Calculated properties

SOGGA run on monoclinic ordered Cd0.5Zn0.5S0.8Se0.2 in Cm, neutral Zn vacancy (VZn) (site 5 of 5), cell size N_atoms = 40 (remark: doubtful: the moment doesn't fit the electron count, so bands are partly filled on this k-mesh) finished: calculated maximum bandgap in the neighbourhood of the Fermi energy = 1.122 eV, calculated HOMO-LUMO energy gap ΔEHL = 0.000 eV
WC run on hexagonal MgCN2 (11-20) in P6_3/mmc, d_slab = 8.1 Å (remark: doubtful: it includes the strain energy of another functional's geometry) finished: E_surf = 0.9 J/m^2
TM run on TaV2Ru in F-43m, (110) surface, 4.3 Å film (remark: doubtful) finished: DOS within ~0.2 eV of EF = 1.056 states/eV per atom
optB86b-vdW run on hexagonal SrPt2Zn3 in P6/mmm, La incorporated on the Sr sublattice (LaSr), on 1 of 6 sublattice sites finished: DOS within ~0.4 eV of EF = 0.389 states/eV per atom
HISS run on monoclinic ordered ZnS0.2Se0.4Te0.4 (010) in Cm, d_slab = 6.1 Å finished: calculated minimum vertical band gap = 3.207 eV
GGA-PBEsol run on trigonal Ba2In6Sn (11-20) in P-3m1, d_slab = 13.5 Å finished: E_surf = 0.6 J/m^2
r²SCAN run on tetragonal ordered GaP0.25As0.5Sb0.25 in P-4m2, neutral Sb vacancy (VSb), cell size N_atoms = 32 finished: average outward displacement of the defect's nearest neighbors = -0.236 Å, largest displacement of a host atom = 0.248 Å
r²SCAN run on tetragonal ScPtPdZn in I-4m2 finished: length of lattice vector a = 4.133 Å, length of lattice vector c = 7.347 Å, D_calc = 10.90 g/cm3, nearest-neighbor distance averaged over all atoms = 2.765 Å, minimum interatomic distance = 2.765 Å
HISS run on tetragonal HfAsP (100) in P4/nmm, d_slab = 7.2 Å finished: calculated band gap = 0.0 eV
PBEsol+DMFT run on MgMnIn4S8 in R3m, P substituting for S (next to 3 In and 1 Mg), 1 in 16 (remark: not the ground state) finished: maximum long-time d-shell magnetic moment in the paramagnetic phase = 4.722 μB, largest instantaneous d-electron local moment = 4.752 μB
r²SCAN+SOC run on rhombohedral SrMgAuAg (11-20) in R3m, d_slab = 7.0 Å finished: E_vac − EF = 3.4 eV
r²SCAN-L run on SrB4O7 in Pmn21, Ge substituting for B (site 2 of 2), 1 in 16 (remark: doubtful: it includes the strain energy of another functional's geometry) finished: substitution energy E_sub = 5.6 eV